Calculated properties

InGaZnO4 (R3m), Re substituting for Ga, 1 in 4 by r²SCAN => lattice constant a 3.357 Å, lattice parameter c 25.78 Å, average bond length at the dopant site (5 nearest neighbors) 2.052 Å, change in average atomic volume 2.353 %
monoclinic V6C5 (C2/m), (110) surface, 12.5 Å film by vdW-DF-C09 => WF 3.22 eV
SnGe7Se3Te5 (Pm, No. 6), S_Te (site 2 of 5), 1/10 substitution by r²SCAN => substitution energy E_sub -0.30 eV
scandium zinc indium oxide (ScZn3InO6) (R3m, No. 160), Cd_In, 1/4 substitution by r2SCAN+D3(BJ) => total spin moment per cell 0.999 μ_B, largest local magnetic moment (spin contribution) 0.137 μ_B